Simulation summary

[DFT (LDA)] ordered Sb2Se1.5Te0.75S0.75, 2D sheet: E_form = -0.17 eV/atom
[BLYP] niobium vanadium nitride Nb5VN6 (space group #174): E_form = -1.27 eV/atom
[PW91] ordered Ge1.5Sn1.5N4 (space group #174) (remark: doubtful: it includes the strain energy of another functional's geometry): E_form = 0.16 eV/atom
[DFT-PBE] ordered K0.5Rb0.5AlGeO4 (space group #143): E_form = -2.27 eV/atom
[DFT-PBEsol] Ti3Co3Si2Ge (space group #174): E_form = -0.80 eV/atom
[DFT-PBEsol] V5B2Pb (space group #140): E_form = -0.27 eV/atom
[DFT (LDA)] AlGaPAs (space group Pm): E_form = -0.47 eV/atom
[DFT-PBE] CuAlSe2 (space group Amm2), sheet, 1 layer (remark: doubtful: it includes the strain energy of another functional's geometry): E_form = -0.34 eV/atom
[SevenNet-0 (machine-learned potential)] Sc2OSSe (space group #186): E_form = -2.32 eV/atom
[DFT-PBEsol] HfTa3Se5O3 (space group Pmm2): E_form = -1.43 eV/atom
[DFT-PBE] Ga2Al3P4As (space group Cm) (remark: doubtful: it includes the strain energy of another functional's geometry): E_form = -0.52 eV/atom
[AM05] intermetallic CoRh2CuAl8 (space group #65) (remark: doubtful: it includes the strain energy of another functional's geometry): E_form = -0.41 eV/atom